Computed values

Calculations on orthorhombic SrAlON (space group Pca2_1, no. 29) with r²SCAN (remark: signs depend on the cell's orientation) yield an EO coefficient r13 of -0.20 pm/V.
Calculations on a potassium vacancy in wadeite (K2ZrSi3O9) with DD-RSH-CAM (remark: further charges may be stable) yield a (+/0) CTL above the VBM of 2.21 eV and a (+/0) CTL below the CBM of 6.91 eV.
With r2SCAN+rVV10, we obtain for orthorhombic C4H4Li2O6 (space group C222_1, no. 20) a Li root mean square displacement (1D RMSD) at 298 K of 0.136 angstrom, a H root mean square displacement (1D RMSD) at 298 K of 0.171 angstrom, a C root mean square displacement (1D RMSD) at 298 K of 0.112 angstrom and an O root mean square displacement (1D RMSD) at 298 K of 0.134 angstrom.
With r²SCAN, we obtain for the 197Au Mössbauer spectrum of rhombohedral Au2SiBi (space group R-3m, no. 166) a ΔE_Q(Au) of 0.34 mm/s, an electric field gradient V_zz at Au of 3.24 ×10²¹ V/m² and an asymmetry parameter of the electric field gradient at Au of 0.00.
With r2SCAN+rVV10 with HSE06 band edges, we obtain for manganese on the germanium site in triclinic Tl2GeSe3 (space group P-1, no. 2) (defect formation energy minimized over growth conditions) a defect formation energy at mid-gap of 0.59 eV.
Calculations on ML SnS2/Sb (01-12) with r2SCAN+rVV10 yield a sheet-to-surface distance of 3.154 angstrom and a change in E_vac after adding the 2D layer of 0.922 eV.
With r2SCAN+rVV10 with HSE06 band edges, we obtain for P6_3/mmc AgCoO2 (0001) on top of Pbca HfO2 (011) (remark: this method missed its lab check) a conduction-band offset (AgCoO2 minus HfO2) of -0.13 eV.
With r2SCAN + SOC, we obtain for tetragonal HfVPd6 (space group P4/mmm, no. 123) a Hf orbital magnetic moment (spin quantization axis along c) of -0.004 Bohr magnetons, a V orbital magnetic moment (spin quantization axis along c) of 0.003 Bohr magnetons, an orbital magnetic moment of hafnium with spins along the a axis of 0.001 Bohr magnetons and an orbital magnetic moment of vanadium with spins along the a axis of -0.017 Bohr magnetons.
Calculations on electrons in BiTeSe3 (space group P21/m) with r2SCAN + SOC (remark: The undoped crystal's own electrons and holes change the coefficient by 10 μV/K or more up to 10²¹ per cm³ at 300 K, up to 10²¹ at 600 K and up to 10²¹ at 900 K, and the second set's often at heavier doping and lower temperature too. Those values hang on the overlap, and on giving electrons and holes the same relaxation time. r2SCAN can close a real gap. HSE06 gives these bands no gap) yield a thermopower at 600 K for a doping level of 1e+18 cm⁻³ of 0 μV/K, a thermopower at 600 K for a doping level of 1e+19 cm⁻³ of 0 μV/K, a thermopower at 600 K for a doping level of 1e+20 cm⁻³ of -1 μV/K and a thermopower at 600 K for a doping level of 1e+21 cm⁻³ of -3 μV/K.
Calculations on monoclinic Rb4RuO5 (space group C2, no. 5) with r²SCAN yield a magnetic moment of 0.00 Bohr magnetons per atom.
Calculations on a Bi2Te2S/MoSe2 van der Waals heterostructure with HSE06 with a spin-orbit shift yield a calculated energy gap of MoSe2 of 1.795 eV and a calculated energy gap of Bi2Te2S of 0.576 eV.
With r²SCAN, we obtain for orthorhombic PdRhIrS4 (space group Imma, no. 74) an electric field gradient V_zz at Ir of -11.2 ×10²¹ V/m², an asymmetry parameter of the electric field gradient at Ir of 0.20, an abs(C_Q) for Ir of 221 MHz and a highest ν_NQR(Ir) of 111 MHz.
Calculations on fluorine on the sulfur site in monoclinic SrSn3S4 (space group Pm, no. 6) (site 1a: 0.92 0 0.74) with HSE yield a (+/-) CTL above the VBM of 0.85 eV and a (+/-) CTL below the CBM of 0.23 eV.
With r²SCAN, we obtain for Sc2Co2Ge (space group C2/c) a mean Co spin magnetic moment including the spin polarization it induces of 0.50 Bohr magnetons.
Calculations on Bi2Te2S on In2Se3-tet with r2SCAN+rVV10 with HSE06 band edges (remark: this method failed a lab check: barrier for holes) yield a valence-band offset (In2Se3-tet minus Bi2Te2S) of 0.136 eV.
With HSE06 + SOC, we obtain for the Ga0.5Al0.5N/In0.25Al0.6875Ga0.0625N heterojunction grown on GaN(0001) (remark: the electron barrier from the first layer into the second missed its lab check) a conduction-band offset (In0.25Al0.6875Ga0.0625N minus Ga0.5Al0.5N) of -0.630 eV.